Computed values

| formula | system | functional | remark | result |
|---|---|---|---|---|
| Si(100)-(2×1), with one H on each dimer atom | etch step (*Si)2SiF2 + HF(g) + H2O(g) → (*Si)SiF3 + *SiH + H2O(g) (HF breaking the Si-Si back bond, with H2O as the proton's relay; once the site has reacted with 1 HF), 1.18 nm² cell | RPBE//r2SCAN+rVV10 | r2SCAN+rVV10 missed its lab check on barriers | activation energy from the adsorbed state 1.46 eV; transition-state energy relative to the separated reactants 1.36 eV; activation energy of the reverse reaction, measured from the adsorbed products 1.86 eV |
| methyl-functionalized amorphous SiO2 (model of SiOCH) with 2.8 Si-CH3/nm² and 1.4 OH/nm² | reaction GeH4 → GeH3* + H* (with the H going to the surface's O, opening one of the surface's Si-O bonds), 1.45 nm² supercell | ωB97M-V//r2SCAN+rVV10 | r2SCAN+rVV10 missed its lab check on barriers; a lower path may exist; one patch of a glass that a learned potential made; the slab may have a lower form | activation barrier from the adsorbed state 2.97 eV; transition-state energy relative to the separated reactants 2.64 eV |